Calculated properties

PET-OMat-S (machine-learned potential) run on orthorhombic Zr4TiNbN6 (No. 38) finished: formation energy = -1.61 eV/atom
PBEsol run on rhombohedral GeZr3SnO10 (No. 160) finished: formation energy = -2.63 eV/atom
MACE-MPA-0 (machine-learned potential) run on AlGeTaO6 (P42nm) finished: formation energy = -2.63 eV/atom
RPA@r²SCAN run on rhombohedral BiAlF6 (No. 148) finished: formation energy = -3.10 eV/atom
rVV10 run on trigonal VW4S6Se4 (No. 156) finished: formation energy = -0.54 eV/atom
PBEsol run on rhombohedral RuCo3GeSi3 (No. 146) finished: formation energy = -0.58 eV/atom
PET-OMAD-S (machine-learned potential) run on trigonal AgSnSb (No. 156) finished: formation energy = 0.09 eV/atom
LDA run on rhombohedral CuBiSeTe (No. 166) (remark: doubtful: it includes the strain energy of another functional's geometry) finished: formation energy = -0.08 eV/atom